DFT results

With r²SCAN+rVV10, we obtain for a free-standing (110) film of 6 cation layers cut from rutile (P42/mnm) TiO2 (2×1 cell, bare, doped with 2 Dy for Ti and 1 O vacancy per 38 Å² cell, dopants in the middle layers) (remark: not checked against measurements) a mean change on doping in the bond vectors of cation layer 1 (counted from the surface, mean of both faces) of 0.02 Å, a mean change on doping in the bond vectors of cation layer 2 (counted from the surface, mean of both faces) of 0.10 Å and a mean change on doping in the bond vectors of cation layer 3 (counted from the surface, mean of both faces) of 0.61 Å.
Calculations on a slab model of the monoclinic ZrO2 (-111) surface (P21/c, free-standing, 6 cation layers) (clean surfaces, 2 Y substituting for Zr and 1 O vacancy per 44 Å² cell, dopants in the subsurface (second) cation layer) with r²SCAN+rVV10 (remark: not checked against measurements; includes a move of the O vacancy to the surface) yield a mean change on doping in the bond vectors of cation layer 1 (counted from the face near the dopants) of 0.81 Å, a mean change on doping in the bond vectors of cation layer 2 (counted from the face near the dopants) of 0.47 Å, a mean change on doping in the bond vectors of cation layer 3 (counted from the face near the dopants) of 0.24 Å, a mean change on doping in the bond vectors of cation layer 4 (counted from the face near the dopants) of 0.13 Å, a mean change on doping in the bond vectors of cation layer 5 (counted from the face near the dopants) of 0.07 Å and a mean change on doping in the bond vectors of cation layer 6 (counted from the face near the dopants) of 0.05 Å.